Computed values

monoclinic ordered Hg0.5Cd0.5Te (space group Cm)
functional: r²SCAN + spin-orbit coupling
remark: The undoped crystal's own electrons and holes change the coefficient by 10 μV/K or more up to 10¹⁸ per cm³ at 300 K, up to 10¹⁹ at 600 K and up to 10²⁰ at 900 K, and the second set's often at heavier doping and lower temperature too. Those values, of which some even have their sign reversed, hang on the gap, and on giving electrons and holes the same relaxation time. r2SCAN usually makes a gap too narrow. HSE06 gives these bands a gap of 0.45 eV
intrinsic carrier concentration at 300 K: 1e+17 cm^-3
intrinsic carrier concentration at 600 K: 1.1e+18 cm^-3
intrinsic carrier concentration at 900 K: 3.4e+18 cm^-3

tetragonal Ag2Se4SiZn (space group I-4)
functional: r²SCAN + spin-orbit coupling
intrinsic carrier concentration at 900 K: 1.4e+16 cm^-3

tetragonal HfLa2N2Se2 (space group I4/mmm)
functional: r²SCAN + spin-orbit coupling
remark: The undoped crystal's own electrons and holes change the coefficient by 10 μV/K or more up to 10¹⁸ per cm³ at 900 K, and the second set's often at heavier doping and lower temperature too. Those values hang on the gap, and on giving electrons and holes the same relaxation time. r2SCAN usually makes a gap too narrow. HSE06 gives these bands a gap of 1.59 eV
intrinsic carrier concentration at 600 K: 1.8e+15 cm^-3
intrinsic carrier concentration at 900 K: 1.1e+17 cm^-3

orthorhombic gold sesquioxide (Au2O3) (space group Fdd2)
functional: r²SCAN + spin-orbit coupling
remark: The undoped crystal's own electrons and holes change the coefficient by 10 μV/K or more up to 10¹⁸ per cm³ at 900 K, and the second set's often at heavier doping and lower temperature too. Those values hang on the gap, and on giving electrons and holes the same relaxation time. r2SCAN usually makes a gap too narrow. HSE06 gives these bands a gap of 2.47 eV
intrinsic carrier concentration at 900 K: 2.6e+17 cm^-3

cubic RhTeY (space group F-43m)
functional: r²SCAN + spin-orbit coupling
remark: The undoped crystal's own electrons and holes change the coefficient by 10 μV/K or more up to 10¹⁹ per cm³ at 900 K, and the second set's often at heavier doping and lower temperature too. Those values hang on the gap, and on giving electrons and holes the same relaxation time. r2SCAN usually makes a gap too narrow. HSE06 gives these bands a gap of 0.79 eV
intrinsic carrier concentration at 300 K: 1.1e+14 cm^-3
intrinsic carrier concentration at 600 K: 8.9e+16 cm^-3
intrinsic carrier concentration at 900 K: 1.4e+18 cm^-3

orthorhombic CdC10N2H8I2 (space group Cmmm)
functional: r²SCAN + spin-orbit coupling
intrinsic carrier concentration at 900 K: 6.5e+15 cm^-3

rock salt lead monotelluride
functional: HSE06 + spin-orbit coupling
intrinsic carrier concentration at 300 K: 4.3e+16 cm^-3
intrinsic carrier concentration at 600 K: 1.4e+18 cm^-3
intrinsic carrier concentration at 900 K: 7.6e+18 cm^-3

tetragonal AgCuHgSnTe4 (space group I-4)
functional: HSE06 + spin-orbit coupling
intrinsic carrier concentration at 300 K: 2.1e+17 cm^-3
intrinsic carrier concentration at 600 K: 2.8e+18 cm^-3
intrinsic carrier concentration at 900 K: 1e+19 cm^-3

cubic AlFeHfIr (space group F-43m)
functional: HSE06 + spin-orbit coupling
intrinsic carrier concentration at 900 K: 4.7e+16 cm^-3

triclinic S5SbSe (space group P1)
functional: r²SCAN + spin-orbit coupling
intrinsic carrier concentration at 900 K: 7.8e+15 cm^-3

hexagonal mercury(II) sulfide (HgS) (space group P63/m)
functional: HSE06 + spin-orbit coupling
intrinsic carrier concentration at 600 K: 1.8e+16 cm^-3
intrinsic carrier concentration at 900 K: 3.1e+17 cm^-3

pyrite-type magnesium ditelluride (space group Pa-3)
functional: r²SCAN + spin-orbit coupling
intrinsic carrier concentration at 900 K: 7.1e+16 cm^-3